Calculated properties

Compound, Symmetry, System, Theory, Remark, Result
Sr2MgPd4Sb3, P-4m2, "neutral Sb-site vacancy (5-fold site), 30-atom cell, from the pure elements", r2SCAN+SOC, doubtful: it includes the strain energy of another functional's geometry, defect formation energy 2.81 eV
Cd2HgZn2S5, Cm, "neutral Cd vacancy (site 2 of 2), 30-atom cell, from the pure elements", vdW-DF3-opt1, doubtful: it includes the strain energy of another functional's geometry, defect formation energy 3.67 eV
Cs2UI6, Fm-3m, -, DFT-r2SCAN, -, volume 48.3 Å³ per atom
CoCu2Al4, C2/m, "Ni substituting for Cu, 1 in 10", DFT-HSE06, -, substitution energy -0.79 eV
Ti5Sn3O, P63/mcm, "neutral Sn-on-Ti antisite (8-fold site), 36-atom cell", DFT-HSE06, -, density of states within about 0.4 eV of the Fermi level 0.487 states/eV per atom
Al3PAsSb, P1, "neutral Al-site vacancy (site 1 of 6), 48-atom cell", DFT-HSE06, -, calculated widest gap near the Fermi level 1.293 eV; calculated gap between filled and empty levels 0.000 eV
MgTeMoO6, P2_12_12, -, rVV10, doubtful, hole mass (harmonic mean over directions) 2.717 m_e
La3Cu4P4O2(101) surface, I4/mmm, 11.8 Å film, DFT-HSE06, -, calculated band gap 0.00 eV
Hf2RuSi2, C2/m, -, vdW-DF3-opt2, -, density of states within about 0.4 eV of the Fermi level 0.493 states/eV per atom
Mg7Y3Ru, P6_3/mmc, "Ni at the Ru position, 1 in 4", DFT-r2SCAN, -, density of states within about 0.4 eV of the Fermi level 0.635 states/eV per atom
CsClF2, C2/m, "Se at the Cl position, 1 in 8", DFT-PBEsol, -, net spin moment of the cell 1 μB; largest spin moment on one atom 0.334 μB
LaAlSi2, P-3m1, "(11-20) surface, 8.3 Å film", HISS+SOC, -, density of states within about 0.2 eV of the Fermi level 0.290 states/eV per atom
Ba2Ag6As5, I4/mmm, -, SevenNet-l3i5 (machine-learned potential), -, bulk modulus 60 GPa
Ca2ZnGa3Al4, P-4m2, "Sn at the Ga position (4-fold site), 1 in 12", DFT-HSE06, -, substitution energy 0.49 eV
MgYCu, P-62m, "Lu substituting for Y, 16.7% Lu", OFR2, -, density of states within about 0.4 eV of the Fermi level 0.807 states/eV per atom
Ga3AlSe2S2, P3m1, "neutral Al-site vacancy, 32-atom cell", HISS, -, calculated widest gap near the Fermi level 1.473 eV; calculated gap between filled and empty levels 0.000 eV; largest spin moment on one atom 0.086 μB
Cs2IrCl4Br2(100) surface, I4/mmm, 3.7 Å film, DFT (LDA), -, work function 5.94 eV
Ti2Fe3Sb2, R3m, "(11-20) surface, 8.3 Å film", DFT-PBEsol, -, work function 4.15 eV
LaNi4Si2(101) surface, I4/mcm, 12.8 Å film, DFT (LDA), -, work function 3.85 eV
ZrSn2Se6, P-3m1, "P substituting for Se (site 3 of 3), 1 in 24", rev-vdW-DF2, "doubtful: the moment doesn't fit the electron count, so bands are partly filled on this k-mesh", net spin moment of the cell 0.769 μB; largest spin moment on one atom 0.112 μB
TiNbMnRu, -, "(110) slab, about 9 Å thick, with Co for the outermost Mn", DFT-HSE06, -, calculated band gap 0.00 eV
Nb2Co7(001) surface, C2/m, 17.5 Å film, DFT-r2SCAN, doubtful, surface energy 2.57 J/m²
Ag2AlGaS2Te2, C2, -, DFT-PBEsol, doubtful: two programs disagree under PBEsol, hole mass (harmonic mean over directions) 0.489 m_e
Sr2Pt4Si3, C2, "neutral Pt-on-Si antisite (5-fold site), 36-atom cell", DFT-PBEsol, -, density of states within about 0.4 eV of the Fermi level 0.475 states/eV per atom
Ba5Ga5Sn, P-6m2, "neutral native Ba interstitial, 33-atom cell, from the pure elements", DFT-HSE06, doubtful: it includes the strain energy of another functional's geometry, defect formation energy 2.46 eV
Ir3Se2Te4, C2/m, -, MS1, doubtful: it includes the strain energy of another functional's geometry, energy of formation -0.31 eV per atom
La5Si3O, P6_3/mcm, "F at the O position, 1 in 4", mBEEF, -, density of states within about 0.4 eV of the Fermi level 0.559 states/eV per atom
Au3Ag7Zn, P3, "Cu at the Au position, 1 in 9", r2SCAN+D3(BJ)-ATM, doubtful: it includes the strain energy of another functional's geometry, substitution energy 0.48 eV
Hf2S, P6_3/mmc, "In at the Hf position, 1 in 16", TM, -, density of states within about 0.4 eV of the Fermi level 0.389 states/eV per atom
Fe8NiGa3, C2, far pair, DFT-PBEsol, "doubtful: the cells may differ in a second way, such as a distortion that only some of them made, so their differences needn't come from the stated change", interaction energy of the pair (negative for attraction) -0.045 eV
Ca6AuAg(100) surface, I4/mmm, 13.0 Å film, DFT-HSE06, -, density of states within about 0.2 eV of the Fermi level 0.738 states/eV per atom
Mg4Rh2AuCu, R-3m, "Sn at the Mg position (14-fold site), 1 in 16", r2SCAN+SOC, doubtful: it includes the strain energy of another functional's geometry, substitution energy -0.07 eV